First-principles data

compound; method; Al-Cl bond length in the transition state (breaking bond) [Å]; rigid-slab imaginary frequency at the first-order saddle point, given as a positive number [cm-1]; q_Bader(ads) at the TS [e]; E_ZPE(TS) − E_ZPE(IS) [eV]
reaction Al(N(CH3)2)Cl2* → Al(N(CH3)2)Cl* + Cl* on Al/Cu-terminated θ-CuAl2(101); rev-vdW-DF2; 3.03; 81; -0.90; -0.01
the reaction Al(CH2CHCH2)Cl* → Al(CH2CHCH2)* + Cl* on Al-terminated Ni2Al3(10-11); rev-vdW-DF2; 3.17; 57; -2.00; -0.01